| Compound | Method | Remark | a-axis phonon-limited resistivity at 673 K [μΩ-cm] | ρc(673 K), phonon-limited [μΩ-cm] | Direction-averaged phonon-limited resistivity at 673 K [μΩ-cm] |
|---|---|---|---|---|---|
| anti-rutile NTi2 | r2SCAN + Boltzmann transport | this method missed its lab check | 99.7 | 35.0 | 61.7 |
| AlB2-type B2Nb | RPBE + Boltzmann transport | the same calculation in r2SCAN missed its lab check | 26.5 | 26.0 | 26.3 |